First-principles data

A Se substitutional on O in baddeleyite (zirconium dioxide) (charge +3, spin 1/2, on the O site with 3 Zr at a mean 2.09 Å, about C1 symmetry, nucleus: Se with 2 O at 1.90 to 2.04 Å and 4 Zr at 2.58 to 3.03 Å, part of the defect and with the most spin) was studied in DD-PBE0 on HSE06 geometries (remark: this charge is never the stable one; the isotropic part lacks core polarization), where its A<sub>iso</sub>(⁷⁷Se) equals 832 MHz and its axial part b of the ⁷⁷Se hyperfine interaction (A∥ = a<sub>iso</sub> + 2b) equals 273 MHz.